Calculated properties

r2SCAN+rVV10 run on non-polar orthorhombic (Pbcn) HfO2 with Si on 6.25% of the cation sites, with the dopants filling adjacent cation planes in turn, normal to the polar phase's c axis, no external stress, supercell composition Hf30Si2O64 finished: effective coordination number of silicon = 5.2, average bond distance of Si to its bonded neighbors = 1.788 Å, effective coordination number of hafnium = 5.8, average bond distance of Hf to its bonded neighbors = 2.078 Å, effective coordination number of oxygen = 2.8, average bond distance of O to its bonded neighbors = 2.045 Å
r2SCAN+rVV10 run on ZrO2 in the tetragonal P42/nmc phase with 6.25% silicon substitution on the cation sublattice, epitaxial constraint: polar phase (111), biaxial strain 0%, orientation of lowest energy for this phase, 1 SQS, Zr30Si2O64 finished: effective coordination number of silicon = 4.0, average bond distance of Si to its bonded neighbors = 1.678 Å, effective coordination number of zirconium = 6.3, average bond distance of Zr to its bonded neighbors = 2.136 Å, effective coordination number of oxygen = 2.9, average bond distance of O to its bonded neighbors = 2.077 Å